formula; space group; method; result
Ag₅ZnGa₂; #55; DFT-r2SCAN; "mean net atomic charge of Ag from Bader analysis -0.14 e; mean net atomic charge of Zn from Bader analysis 0.28 e; mean net atomic charge of Ga from Bader analysis 0.20 e"
Ni2Pt5Cu2; C2/m; DFT-r2SCAN; "mean net atomic charge of Ni from Bader analysis 0.44 e; mean net atomic charge of Pt from Bader analysis -0.32 e; mean net atomic charge of Cu from Bader analysis 0.37 e"